Simulation summary

Compound; Functional; Remark; log10 k_fwd (s⁻¹) at 200 °C; log10 k_fwd (s⁻¹) at 300 °C; log10 k_fwd (s⁻¹) at 400 °C; log10 of the reverse rate coefficient in s⁻¹ per surface site at 300 °C, for unit coverages of the reacting species
the reaction SiFCH3* → SiCH3* + F* on Ru(0001); harmonic transition-state theory on rev-vdW-DF2; this method missed its lab check on barriers; 4.2; 5.7; 6.7; 9.6
elementary step Al(C2H5)3I* + * → Al(C2H5)2I* + C2H5* on Al-terminated Al3Ta(110); harmonic transition-state theory on rev-vdW-DF2; "this method missed its lab check on barriers; the saddle is mainly another motion than the bond's breaking"; 8.4; 9.2; 9.7; 4.0